{"formula": "tetragonal Mg₂Au₃Bi", "sg": "P4/mmm, no. 123", "case": "(101) slab, 15.8 Å film", "xc": "OFR2", "remark": "doubtful: it includes the strain energy of another functional's geometry", "surface energy [J/m2]": 0.91}
{"formula": "cubic CaTl₃", "sg": "Pm3̄m, no. 221", "case": "(111) slab, 22.0 Å film", "xc": "rMS-RPBEl", "electron work function [eV]": 3.37}
{"formula": "trigonal Co₇Ni₂Cu", "sg": "P3m1, no. 156", "case": "Ru_{Co} defect (site 4 of 7), 14.3% Ru", "xc": "hybrid DFT (HSE06)", "N(E) within ~0.4 eV of E_F [states/eV per atom]": 0.359, "spin polarization near E_F [%]": -28.37, "net spin magnetic moment per cell [μB]": 14.83, "largest local magnetic moment (spin contribution) [μB]": 2.192}
{"formula": "orthorhombic RbH₂OF", "sg": "Pnma, no. 62", "case": "(010) slab, 4.1 Å film", "xc": "BLYP", "remark": "doubtful: the cells may differ in a second way, such as a distortion that only some of them made, so their differences needn't come from the stated change", "electron affinity χ [eV]": 1.32}